Computed values

According to r2SCAN, W substituting for Si at the C-core basal-plane 30° Shockley partial in SiC (P6<sub>3</sub>mc) (4H polytype, Burgers vector 1/3⟨1-100⟩, line along ⟨11-20⟩, glide plane (0001), core structure: glide set, with its core atoms paired along the line, one defect per 12.3 Å of line) has a d<sub>NN</sub>(W) at the dislocation core, q = 0 of 1.83 Å, a Löwdin charge on W at the dislocation core in charge state 0 of 1.24 e, a distance from the dislocation core center to the most stable site, q = 0 of 1.6 Å and an excess Voronoi cell volume in the defect-free core at its preferred segregation site (charge state 0) of 1.2 %.